Crystal & Symmetry & Theory & Shear modulus [GPa] & Young's modulus (Y) [GPa] \\
\hline
SrNi2Ge & P6_3/mmc, no. 194 & PBEsol & 36 & 94 \\
Ruddlesden-Popper Sr3Cr2O7 & - & r2SCAN & 88 & 224 \\
Nb3AlN & Cmcm, no. 63 & r2SCAN & 96 & 250 \\
Pd4ZnSi & Pnma & r2SCAN & 48 & 130 \\
Ti7VF24 & P-1, no. 2 & r2SCAN+U & 23 & 45 \\
CsCl-type ThTe & - & r2SCAN+rVV10 & 57 & 142 \\
CeCoGa & C2/m, no. 12 & PBEsol & 48 & 123 \\
LaNiIn4 & Cmcm, no. 63 & r2SCAN & 36 & 93 \\
Rb3NbTe2Se2 & Pnma, no. 62 & r2SCAN+rVV10 & 7 & 18 \\
SrCa3Si4 & Pmm2, no. 25 & r2SCAN & 38 & 93 \\
Mn7As10O18Cl8 & P-1, no. 2 & r2SCAN+U+rVV10 & 11 & 29 \\
Na5YO4 & Pbca, no. 61 & r2SCAN & 26 & 66 \\